## beta-trisilicon tetranitride, Si vacancy, q = -1, S = 1/2, approximately C1 symmetry
hybrid DFT (HSE06) results
sum of N atomic spin populations: 0.98 electrons
sum of Si atomic spin populations: 0.02 electrons